Calculated properties

According to HSE06, the (100) surface of BeZnSn2As4 [I-42m] (11.5 Å film) has a computed min. direct gap of 0.359 eV. According to r2SCAN+D3(BJ), Zr₂Pt₂S₆TeSe [Cm, #8] has a ΔEf of -1.1 eV/atom. At the r2SCAN level, an Ag dopant on a Mg site in chalcopyrite MgGeP₂ (doped with 10% silver) shows a computed max. energy gap near EF of 1.258 eV and a computed occupied-unoccupied gap of 0.000 eV. As measured, undoped MgGeP2 (sphalerite, F-43m) has a band gap of 2.0 eV. At the PBEsol level, InAl₃O₆ [Cm, #8] shows a me* of 0.32 m0. According to TASK, Mg₅Ni₃O₈ [R3̄m, #166] has a maximum local spin moment of 1.660 μ_B. At the HSE06 level, Cr substituting for Cu (site 1 of 2) in monoclinic Cu2SiS3 [Cc] (8.33% Cr) shows an a of 6.371 angstrom, a b lattice parameter of 11.29 angstrom, a unit-cell parameter c of 6.298 angstrom, an average nearest-neighbor distance at the 4-coordinate dopant site of 2.437 angstrom and a relative change in mean atomic volume of 1.104 %. At the MACE-MPA-0+D3(BJ) (machine-learned potential) level, Ba3Lu2O6 [I4/mmm] shows a K0 of 93 GPa. According to WC, antifluorite Mg₂C (remark: doubtful: it includes the strain energy of another functional's geometry) has a ΔEf of 0.2 eV/atom. At the PBEsol level, the (100) face of Ca₃Ir₄Sn₄ [I4̄3m, #217] (film thickness 8.0 Å) shows an electron work function of 4.4 eV. According to BEEF-vdW, the (001) surface of PdAu3Sn6 [P21/c] (4.8 Å film) has a DOS within ~0.2 eV of EF of 0.414 states/eV per atom. According to PET-MAD-S 1.6 (machine-learned potential), Ti4GaC2Se [P-6m2] has a ΔEf of -1.0 eV/atom. At the HSE06 level, the (001) face of SrRuPb₂O₆ [P2₁/c, #14] (film thickness 12.4 Å) (remark: doubtful: it includes the strain energy of another functional's geometry) shows a surface energy of 0.5 J/m2.